Computed values

compound, system, theory, remark, result
amorphous InGaZnO4, "O atom (of a hydroxyl; neighbours Zn at 2.04 Å (which has 4 O), In at 2.29 Å (6 O), In at 2.45 Å (6 O); H at 0.986 Å; 0.99 Å from the defect) at interstitial H (charge -1; as a hydroxyl; nearest metals Zn at 2.4 Å, Ga at 2.7 Å, In at 2.8 Å, In at 2.9 Å and Zn at 3.3 Å)", r2SCAN ΔSCF, "a learned potential made the glass; metals trap two of the electrons, and in HSE06 such forms are almost never as stable as charge +1; includes a lasting rearrangement of the glass; without the cell's charged background, about 0.2 eV higher per unit of positive charge", O 1s core-level binding energy shift relative to the O average in the defect-free film 0.80 eV
"silanol-terminated SiO2 (α-cristobalite, (101) face) with 4.9 single ≡Si–OH sites per nm²", "O atom (in C3H11HfO6Ti; bonded to H and Hf; one of 2 alike) of the adsorbed product of the step Hf-O-H* + Ti(OMe)4 → Hf-O-Ti(OMe)3* + MeOH (earlier: HfCl4 binds at O-H and loses Cl as HCl, then H2O replaces the grafted group's Cl with OH, releasing HCl (three times)), surface coverage 0.61 nm⁻²", r2SCAN ΔSCF on r2SCAN+rVV10 geometries, not checked against measurements; the product may have lower forms, shift in O 1s core ionisation energy relative to oxygen attached to 2 H in H2O gas -2.47 eV; initial-state contribution to the O 1s core-level shift relative to O bonded to 2 H in gas-phase H2O 0.03 eV; screening term in ΔE_B(O 1s) relative to O bound to 2 H in H2O(g) -2.50 eV